First-principles data

| Crystal | Symmetry | Case | Functional | Remark | Result |
|---|---|---|---|---|---|
| Si32C16O48H32 model of organosilicate glass (SiCOH) in which one bridge in four is CH2 | - | reaction Si-C + CH3OH → Si-OCH3 + H-C of one molecule with one Si-C bond, at one 1.88 Å bond picked as typical, with the attacked Si bonded to 2 O and 2 C, and the leaving C to 2 H and 2 Si at angles of 107°, 108° and 118° to the bond | rev-vdW-DF2 on r²SCAN+rVV10 geometries | the same calculation in r2SCAN+rVV10 missed its lab check on reaction energies; the glass is a bond-switching model | reaction energy ΔE referenced to the isolated molecule and the bare glass, negative if favorable -0.37 eV |
| hydrolysis of the Si–O bond in the SiO2 cluster model Si(OSiH3)(OH)2-OSiH3 by H2O in aqueous solution | - | no further explicit waters, etchant at 1 mol/L, an alternative to the lowest path found, associative path | ωB97M-V/C-PCM//B3LYP-D4 | this method missed its lab check | maximum Gibbs energy rise from the reactants or any minimum to a later transition state at 25 °C 143.1 kJ mol⁻¹ |
| hydroxylated monoclinic HfO2(-111) surface with terminal and bridging OH densities of 2.3 and 2.3 nm⁻², respectively | - | reaction Ru(dmbd)(CO)3 → Ru(dmbd)(CO)2* + CO (neutral ligand's displacement; dmbd = 2,3-dimethylbutadiene), 1.31 nm² cell | HSE06-D3(BJ)//r²SCAN+rVV10 | not checked against measurements; the barrier may be largely the molecule's release from another site | E_a (relative to the adsorbed state) 1.73 eV; energy of the transition state above the separated reactants 0.63 eV; reverse activation energy from the adsorbed products 0.66 eV; overall barrier height, largest energy difference between any state and a later, higher one, counting desorption 1.73 eV |
| amorphous In-Zn oxide (In:Zn = 1:3) | - | O atom (bonded to 3 In and 1 Zn at 1.96 to 2.37 Å), defect-free, quenched sample 6 | LAK on r²SCAN geometries | such values missed their lab check; a learned potential made the glass | NQCC C_Q for ¹⁷O 2.70 MHz |
| polar orthorhombic (Pca21) Hf0.25Zr0.75O2 with Ti on 6.25% of the cation sites | - | stress-free, one quasi-random Zr23Hf7Ti2O64 cell, uniform polarization reversal with oxygen crossing the cation planes, through Pbcm | r2SCAN meta-GGA | not checked against measurements | polarization reversal barrier 139.4 meV per formula unit; energy of the switched state relative to the initial state, with the dopant sites unchanged 0.4 meV per formula unit; P_sp (half the switching charge along c) 70.8 μC/cm² |
| conversion of [Cu(H2O)6]²⁺ to [Cu(C6H15NO3)(H2O)]²⁺ in water with uptake of one C6H15NO3 and loss of 5 H2O | - | ligand, in any protonation state: triethanolamine | PBE0-D3(BJ)/SMD//B3LYP-D4 with no outer waters | the same calculation in ωB97M-V/SMD missed its lab check; the method's mean absolute error on like measurements is 10.0 log units; a structure keeps a stray imaginary mode | binding constant expressed as log10 K at 25 °C 15.2 |
| unsupported (001) nanosheet comprising 6 cationic layers of m-Hf0.5Zr0.5O2 (P21/c) | - | Hf and Zr in alternate planes, 2×1 cell, bare, doped with 1 Zn for Hf and 1 O vacancy per 53 Å² cell, dopants in the outermost cation layer at the face with the lower vacuum level before doping | r²SCAN on r²SCAN+rVV10 geometries | the same calculation in r2SCAN+rVV10 missed its lab check | energy of segregation from the centre of the film (negative if favourable) -1.738 eV per Zn |
| reaction HfH(cyclo[CCHCHCHCH])(NH)Cl* → HfH(cyclo[CCHCHCHCH])(NH)* + Cl* on Hf/N-terminated HfN(100) | - | - | harmonic transition-state theory on r²SCAN+rVV10//rev-vdW-DF2 | the same calculation in rev-vdW-DF2 missed its lab check on barriers | log10 of the forward rate constant in s⁻¹ at 200 °C 8.2; log10 of the forward rate constant in s⁻¹ at 300 °C 8.9; log10 of the forward rate constant in s⁻¹ at 400 °C 9.4; log10 of the site-normalized backward rate constant in s⁻¹ at unit coverages, 300 °C 8.3 |
| the gas-phase ion-pair formation e⁻ + MgCp(NEt2) → Mg(NEt2)⁺ (rearranged) + Cp⁻ + e⁻ | - | - | ωB97M-V//ωB97X-D3(BJ) | not checked against measurements | thermochemical threshold at 0 K 8.39 eV |
| Al3Ir | P6_3/mmc, No. 194 | isolated 0.39 nm thick (0001) slab, 3 atomic layers, both faces Al-terminated and cut 1.32 Å above the next Al/Ir layer, 300 K, current along [1-100] | PBEsol on rescaled r²SCAN geometries | not checked against measurements; very sensitive to the Fermi level; run without spin, though it may be magnetic | ballistic conductance divided by width (G_b/W) 3.45 G₀/nm; ballistic conductance per unit area 0.692 ×10¹⁵ S/m²; conductance per unit cross section relative to bulk in the ballistic limit 2.62; relative conductivity σ/σ_bulk (constant-τ approximation, same τ for both) 1.31 |
| (001) CuCl2 | - | reaction Cu(OiPr)2* → Cu vacancy + Cu(OiPr)2(g) at a top Cu atom (originally bonded to 4 Cl), 1.67 nm² cell | rev-vdW-DF2//r²SCAN+rVV10 | not checked against measurements; a lower magnetic state may exist; a state may be metastable; its electronic state is in doubt | E_des(etch product) 2.47 eV |
| monoclinic ZrO2 | P21/c | Ga on Zr's site next to La on Zr's site, charge -1, spin 1/2, about C1 symmetry, nucleus: Zr with 7 O at 2.03 to 2.37 Å, 2.14 Å from the atom with the most spin | HSE06 hybrid DFT | this charge is never the stable one; the isotropic part is numerically unsure by about 3 MHz; the isotropic part lacks core polarization | zirconium-91 principal hyperfine coupling (smallest in magnitude) 13.0 MHz; ⁹¹Zr principal hyperfine coupling constant of intermediate magnitude 14.5 MHz; ⁹¹Zr hyperfine interaction tensor eigenvalue of greatest magnitude 15.5 MHz |
| reaction AlH3(N(CH3)3)* → AlH2(N(CH3)3)* + H* on Al-terminated Al3Ti(110) precovered with 15.0 F per nm² | - | 1.4 nm² cell | harmonic transition-state theory on optB88-vdW//rev-vdW-DF2 | the same calculation in rev-vdW-DF2 missed its lab check on clean surfaces' barriers; the surface itself rearranges; the layer rearranges into a lower form than its reference; an adsorbed state may be short-lived; it may split as it lands; the layer has a lower arrangement that the search missed; the barrier may be far too high, as the path may not begin at the reactant's lowest pose; counts from the reactant's rearranged layer; the top may be too high, as its layer is in a higher form than the reactant's; may include a further rebuilding of the surface; may be too fast, as any rise to the separated fragments isn't counted | log10 of the forward rate constant in s⁻¹ at 200 °C 1.2; log10 of the forward rate constant in s⁻¹ at 300 °C 3.0; log10 of the forward rate constant in s⁻¹ at 400 °C 4.3 |
| AlNi | Pm-3m, No. 221 | defect complex of Mn_Al with off-centre O_Ni, CsCl type structure, 108-site supercell | r2SCAN meta-GGA | not checked against measurements; may include binding to the vacancy beside O; only an order of magnitude, with no vibrational entropy | log10 of the equilibrium association constant K = [XY]/([X][Y]) in dilute solution at 100 °C (pair and free-solute concentrations per host atom) 3.0; log10 of the equilibrium association constant K = [XY]/([X][Y]) in dilute solution at 400 °C (pair and free-solute concentrations per host atom) 2.1 |
| CHC on the Ni-terminated (100) surface of δ-Ni2Si (axes b < a < c) bearing 15.3 Si atoms per nm² | - | 1.05 nm² cell | RPBE//rev-vdW-DF2 | the same calculation in rev-vdW-DF2 missed its lab check on clean surfaces | formation energy relative to CH4(g) and H2(g) 3.55 eV; ΔE_ads relative to the clean surface (positive = weaker adsorption) -0.25 eV |
| amorphous In-Ga oxide (In:Ga = 1:1) | - | In atom (neighbours O at 2.11, 2.11, 2.13, 2.17, 2.27 and 2.37 Å; nearest metal In at 3.16 Å; 4.71 Å from the defect) at an O vacancy holding one H (charge 0; as H on metal; the missing O was bonded to 2 In and 1 Ga; nearest metals Ga at 2.0 Å, In at 2.0 Å, In at 2.1 Å, In at 3.7 Å and Ga at 3.7 Å) | LAK on r²SCAN geometries | a learned potential made the glass; it may ionize in a larger cell; this form is never the stable one in HSE06 | s-like net spin within the atom's PAW radius 0.005 electrons; atomic p spin population (PAW sphere) 0.001 electrons; d-projected spin population within the atomic PAW sphere 0.001 electrons |
| α-cristobalite SiO2(101) surface with 4.9 single silanol groups per nm² | - | band of the Mo-N stretch of N bonded to two C and Mo (one mode per cell) at the reacting site after the step O-H* + Mo(NtBu)2(NMe2)2 → O-Mo(NtBu)2(NMe2)* + HNMe2, 1.6 nm² cell | rev-vdW-DF2 | not checked against measurements; the product may have lower forms | surface-normal component of the infrared intensity per cell 0.0 km/mol |
| (2×1) Ge(100) with I on every dimer atom, one each | - | etch step (*Ge)2(*GeI)GeI + Br(g) → (*Ge)2GeIBr + *GeI• (Br• breaking the Ge-Ge dimer bond), 1.28 nm² cell | RPBE//r²SCAN+rVV10 | not checked against measurements; its electronic state is in doubt; other bonds change too; without the halogen atom's spin-orbit coupling | minimum ΔE_rxn over the sites sampled (separated reactants → product) -0.44 eV |
| non-crystalline InGaZnO4 | - | reaction In-O + HCl → In-Cl + H-O of one molecule with one In-O bond, lowest found in a search over such bonds | rev-vdW-DF2 on r²SCAN+rVV10 geometries | the same calculation in r2SCAN+rVV10 missed its lab check on reaction energies; a learned potential made the glass; the search is unsure in glasses with a metal; includes a lasting rearrangement of the glass | reaction energy ΔE referenced to the isolated molecule and the bare glass, negative if favorable -0.15 eV |
| aqueous SiF3-OSi(OH)3 + F⁻ reaction (Si–O cleavage, SiO2 cluster model) | - | 6 further explicit waters, etchant at 1 mol/L, associative path | ωB97M-V/C-PCM//B3LYP-D4 | this method missed its lab check | maximum Gibbs energy rise from the reactants or any minimum to a later transition state at 25 °C 29.1 kJ mol⁻¹; log10(k_Eyring/s⁻¹) per bond at 25 °C with 1 mol/L etchant 7.7 |
| antipolar orthorhombic (Pbca) ZrO2 co-doped with 6.25 cat.% La and 3.12 cat.% W | - | stress-free, one quasi-random Zr29La2WO64 cell | DFT (PBEsol) | not checked against measurements | shortest axis of the pseudocubic unit cell 5.061 Å; intermediate pseudocubic lattice constant 5.106 Å; longest pseudocubic lattice parameter 5.268 Å |
| zinc-blende GaP | F-43m | Mg on Ga's site next to a vacancy of P, in its lowest form at each charge | r2SCAN meta-GGA | not checked against measurements | lowest principal value of the defect elastic dipole, q = -1, Fermi energy at the valence-band maximum (expansion positive) -10.2 eV; intermediate principal double-force moment of the defect (elastic dipole, positive = expansive), charge -1, Fermi level at the top of the valence band -9.3 eV; largest principal elastic dipole component, q = -1, Fermi level referenced to and set at the VBM (positive sign for lattice dilation) -0.3 eV |
| amorphous ternary oxide containing indium and gallium in a mole ratio of 1 to 2 | - | Ga atom (bonded to 4 O; 3.63 Å from the defect) at an O vacancy holding one H (charge -1; as H on metal; the missing O was bonded to 2 Ga; nearest metals Ga at 1.4 Å, Ga at 1.7 Å, Ga at 2.6 Å, In at 2.9 Å and In at 3.5 Å) | r2SCAN meta-GGA | such values missed their lab check; a learned potential made the glass; metals trap two of the electrons, and in HSE06 such forms are almost never as stable as charge +1 | ⁷¹Ga C_Q 20.5 MHz; EFG asymmetry parameter η 0.34 |
| Si | - | magnesium in an interstitial position (Mg_i), charge +1, spin 1/2, about Td symmetry, nucleus: Si with 4 Si at 2.35 to 2.36 Å, 9.74 Å from the atom with the most spin, mean of 12 alike | r²SCAN on HSE06 geometries | probably depends on the cell's size; sensitive to the k-mesh | local spin population from Voronoi analysis 0.005 electrons |